When barium aluminum antimonide (Ba₃Al₂Sb₄) (C2/m, No. 12) is calculated with r²SCAN+rVV10, the average Bader charge of Ba is 1.30 e, the average Bader charge of Al is 1.50 e and the average Bader charge of Sb is -1.73 e. We ran DFT-r2SCAN on Hf₄Ti₂In₃ intermetallic (C2/m, No. 12) and found that its average Bader charge of Hf is 0.47 e, its average Bader charge of Ti is 0.71 e and its average Bader charge of In is -1.10 e. When CaSc₃In₄ intermetallic (R3̄m, No. 166) is calculated with DFT-r2SCAN, the average Bader charge of Ca is 1.26 e, the average Bader charge of Sc is 1.35 e and the average Bader charge of In is -1.33 e. When C2H7N4SBr (P-1) is calculated with r²SCAN+rVV10, the average Bader charge of C is 1.33 e, the average Bader charge of H is 0.48 e, the average Bader charge of N is -1.31 e, the average Bader charge of S is -0.04 e and the average Bader charge of Br is -0.75 e. When sodium gadolinium copper sulfide (NaGd₂CuS₄) (Cmcm, No. 63) is calculated with DFT-r2SCAN, the average Bader charge of Na is 0.89 e, the average Bader charge of Gd is 1.90 e, the average Bader charge of Cu is 0.43 e and the average Bader charge of S is -1.28 e. We ran DFT-r2SCAN on ordered Hf₀.₅Zr₀.₅Al (P4/mmm, No. 123) and found that its average Bader charge of Hf is 0.63 e, its average Bader charge of Zr is 0.77 e and its average Bader charge of Al is -0.70 e. When YPd₂Al₉ intermetallic (I4₁/amd, No. 141) is calculated with DFT-r2SCAN, the average Bader charge of Y is 1.60 e, the average Bader charge of Pd is -3.21 e and the average Bader charge of Al is 0.53 e. When B₂O₄Zn (C2/c, No. 15) is calculated with DFT-r2SCAN, the average Bader charge of Zn is 1.42 e, the average Bader charge of B is 2.43 e and the average Bader charge of O is -1.57 e. We ran DFT-r2SCAN on zirconium silver telluride (Zr₆AgTe₂) (P6̄2m, No. 189) and found that its average Bader charge of Zr is 0.91 e, its average Bader charge of Ag is -1.99 e and its average Bader charge of Te is -1.74 e. When BaPt₂SnBi intermetallic (P2₁/m, No. 11) is calculated with r²SCAN+rVV10, the average Bader charge of Ba is 1.31 e, the average Bader charge of Pt is -1.09 e, the average Bader charge of Sn is 0.62 e and the average Bader charge of Bi is 0.24 e. We ran DFT-r2SCAN on BP₂Zr₆ (P6̄2m, No. 189) and found that its average Bader charge of Zr is 0.99 e, its average Bader charge of B is -1.97 e and its average Bader charge of P is -1.97 e. We ran r²SCAN+U on Ba2Ag2CuZnF14 (C2/c) and found that its average Bader charge of Ag is 1.56 e, its average Bader charge of Ba is 1.76 e, its average Bader charge of Cu is 1.46 e, its average Bader charge of Zn is 1.54 e and its average Bader charge of F is -0.69 e.